Within PBEsol, SiS2 in P6322 is found to have a lowest zone-center optical phonon frequency (negative if imaginary) of -168.9 cm-1, an average high-frequency dielectric constant of 5.420, an isotropically averaged refractive index n(λ → ∞) of 2.328 and an extraordinary minus ordinary refractive index of 0.161.
Within vdW-DF2, trigonal Ag2Sn3 in P-3m1, trigonal is found to have a lowest zone-center optical phonon frequency (negative if imaginary) of 30.01 cm-1.
hexagonal cobalt monoaluminide (CoAl) in P6/mmm, hexagonal was studied in MACE-MPA-0 (machine-learned potential), where its lowest zone-center optical phonon frequency (negative if imaginary) equals 67.99 cm-1.
monoclinic ordered Ge0.125Si0.875 in Cm, monoclinic was studied in r2SCAN, where its lowest zone-center optical phonon frequency (negative if imaginary) equals 102.6 cm-1.
monoclinic niobium diphosphide (NbP2) in C2/m, monoclinic (+1% equibiaxial strain in (001), other strain components zero) was studied in r2SCAN, where its lowest zone-center optical phonon frequency (negative if imaginary) equals 171.0 cm-1.
rhombohedral N2Zr3 in R-3m, rhombohedral (under 1.5 GPa pressure) was studied in HSE06, where its lowest zone-center optical phonon frequency (negative if imaginary) equals 104.6 cm-1.
Within PET-OMat-S (machine-learned potential), tetragonal CoTi2 in I4/mcm, tetragonal is found to have a lowest zone-center optical phonon frequency (negative if imaginary) of 107.4 cm-1.
tetragonal IrRuW2 in I4/mmm, tetragonal (constrained to the W2IrCo lattice) was studied in MACE-MPA-0 (machine-learned potential), where its lowest zone-center optical phonon frequency (negative if imaginary) equals 127.1 cm-1.
Within HSEsol, Ta2CrIr in P4/mmm is found to have a lowest zone-center optical phonon frequency (negative if imaginary) of 113.7 cm-1.
Within PET-OMat-S (machine-learned potential), Na2LiInI4 in I4/mmm is found to have a lowest zone-center optical phonon frequency (negative if imaginary) of -118.9 cm-1.
Within r2SCAN, tetragonal As4CdGeIn2 in I-42m, tetragonal is found to have a lowest zone-center optical phonon frequency (negative if imaginary) of 50.21 cm-1, a Tr(κ_L)/3 at room temperature of 10.17 W/(m·K), a κ_L perpendicular to c at room temperature of 10.29 W/(m·K), a lattice thermal conductivity κ_L along c at room temperature of 9.929 W/(m·K) and a direction-averaged lattice contribution to the thermal conductivity at room temperature with every element isotopically pure of 10.27 W/(m·K).
Within HSE06, MgSiF6 in R-3 is found to have a lowest zone-center optical phonon frequency (negative if imaginary) of 64.86 cm-1.